{"compound": "BaCu2As2", "space_group": "I4/mmm", "method": "isotropic Eliashberg theory in r2SCAN", "superconducting temperature by isotropic Eliashberg theory in r2SCAN [K]": 4.9}
{"compound": "D022 VNi3", "method": "isotropic Eliashberg theory in r2SCAN", "superconducting temperature by isotropic Eliashberg theory in r2SCAN [K]": 0.0}